DFT results

HSE06 predicts that gallium diffusing interstitially in monoclinic ZrO$_{2}$ (q=+1) (remark: this method missed its lab check) has a migration barrier along [1 0 1] of 2.57 eV. r2SCAN with HSE06 band edges gives a magnesium-on-indium substitution in InAlN$_{2}$ (#122) (in equilibrium with the phases into which the crystal would decompose) (remark: further charges may be stable) a midgap formation energy of 1.09 eV. r²SCAN predicts that a (010) slab of CaTe$_{2}$O$_{5}$ (#14) (outermost layer O (out of TeO), subsurface Ca, Te, Te (out of TeO) and O, from the bulk band edges) has an IP of 6.16 eV. r2SCAN+rVV10 with HSE06 band edges gives an yttrium-on-indium substitution in zinc-blende InAs (#216) (in the growth that favours it most) a defect formation energy at the valence band maximum (q = 0) of 1.66 eV. r2SCAN+rVV10 predicts that a (0001) slab of LaI (#194) (outermost layer half a layer of I, subsurface La) has an electron work function of 3.63 eV. r²SCAN gives Mn3O5 (P-1) an atomic volume of 10.1 Å³/atom. r2SCAN+rVV10 gives a (010) slab of Sr$_{5}$CaSe$_{6}$ (#12) (outermost layer Sr$_{2}$Se$_{2}$, subsurface SrCaSe$_{2}$) an outward shift δz of outer Se atoms with respect to mid-slab of 0.01 angstrom and an outward shift δz of outer Sr atoms with respect to mid-slab of -0.16 angstrom. r²SCAN gives the (100) surface of ScNbIr2Sb2 (Pmn21) (ending in ScNbIr2Sb2 over ScNbIr2Sb2) an empty surface state depth below E$_{C}$ of 0.49 eV and a directionally averaged tensile surface stress of 1.6 N/m. r2SCAN with HSE06 band edges gives stannite-type Cu$_{2}$ZnSnSe$_{4}$ a Fermi-level limit for hole doping measured upward from the top of the valence band of 0.06 eV and an n-type doping limit below the CBM of 0.04 eV. r2SCAN+rVV10 with HSE06 band edges gives Co on Nb's site in Au3NbTe4 (P-43m) an acceptor ionization energy (-/0) of 0.31 eV, an acceptor level (-/0) below E$_{c}$ of 1.26 eV, a transition level (3-/-) above E$_{v}$ of 0.71 eV and a transition level (3-/-) below E$_{c}$ of 0.86 eV. r²SCAN gives the (001) surface of LaPdAsO (P4/nmm) (ending in La over 2 O and, on the other side, ending in As over 2 Pd) a mean E$_{surf}$ of 0.98 J/m^2 and a directionally averaged mean tensile surface stress f of -1.2 N/m. r2SCAN+rVV10 with HSE06 band edges predicts that the cadmium vacancy in CdSnP$_{2}$ chalcopyrite (remark: further charges may be stable) has an emission bandwidth at 300 K for electron capture by a center of charge +1 of 0.25 eV.